Formula, Symmetry, System, Functional, Remark, Result
the gas-phase dissociative electron attachment e⁻ + Y(iPr)Cl2 → YCl2⁻ + iPr, -, -, CCSD(T)//ωB97X-D3(BJ), not checked against measurements, thermochemical threshold energy at 0 K 1.02 eV
non-crystalline In–Ga–Zn oxide with [In]:[Ga]:[Zn] = 2:3:1, -, "O atom (bonded to 3 In and 1 Zn; 2.97 Å from the defect) at an O vacancy (charge 0; the missing O was bonded to 1 In and 2 Ga; nearest metals Ga at 1.7 Å, Ga at 1.8 Å, In at 2.6 Å, In at 3.2 Å and Zn at 3.5 Å)", HSE06 on r2SCAN geometries, such values missed their lab check; a learned potential made the glass, quadrupole coupling C_Q of ¹⁷O 2.41 MHz
single Sb adatom at a close-packed step on the Ir(100) surface, -, -, r2SCAN+rVV10, -, distance to the nearest Ir atom (at the step's foot) 2.71 Å; Bader charge (at the step's foot) 0.59 e; magnitude of its Hirshfeld spin moment (at the step's foot) 0.00 μB
AlIr, "Pm3̄m, cubic", "helium trapped by the aluminum vacancy, He adjacent to 8 Ir and 6 Al, E_f(vacancy) included, reference states: He gas for the solute, pure Al for the removed atom", PBEsol on rescaled r2SCAN geometries, "not checked against measurements; the real crystal is probably full of vacancies, unlike this ideal one", solution energy (without zero-point energy) 3.10 eV; solution energy (with zero-point energy from r2SCAN) 3.20 eV